Computed values

With a calculation of the electrons' pair interaction (RPA screening on LDA's bands, with Morel-Anderson retardation), we obtain for Na3SrNb4O12 (Im-3) a renormalized Coulomb parameter μ* at a phonon frequency of 25 meV of 0.11.